Computed values

rutile SnO2, clean (110) surface, ordered monolayer of the sulfonic acid C12H26O3S (R-SO3H → RSO3* + H*, R = dodecyl, H* on a surface anion), packing density 4.66 molecules/nm², 2 per supercell by r2SCAN+rVV10 on rev-vdW-DF2 geometries (remark: this kind of calculation missed its lab check; sensitive to the slab's thickness; such changes were mostly too negative; not every molecule is bonded to the surface) -> change in work function on coating (the step in the vacuum level, with no band bending) -1.26 eV